First-principles data

| compound | symmetry | functional | plasma frequency [eV] | rms Fermi velocity [×10⁵ m/s] | resistivity times mean free path [×10⁻¹⁶ Ω m²] | lowest plasma frequency [eV] | highest plasma frequency [eV] | resistivity times mean free path along best axis [×10⁻¹⁶ Ω m²] |
|---|---|---|---|---|---|---|---|---|
| BaEuCd4 | P6/mmm | r2SCAN | 2.40 | 3.24 | 31.3 | 2.18 | 2.51 | 29.9 |
| TiNiRhPt | Pmmm | r2SCAN | 4.00 | 4.83 | 16.0 | 3.41 | 4.42 | 13.3 |
| LiCuZn6 | #25 | r2SCAN | 7.81 | 12.1 | 10.1 | 7.59 | 8.22 | 9.31 |
| TiRhIrPt | #47 | r2SCAN | 5.40 | 6.14 | 10.8 | 5.14 | 5.68 | 9.87 |